First-principles data

AlO3Sc (C2/c, #15) / DFT-PBE / ΔEf: -3.15 eV/atom
ordered MgGa0.5Al1.5O4 (Cm, #8) / PBE0@PBE / theoretical E_gap: 5.84 eV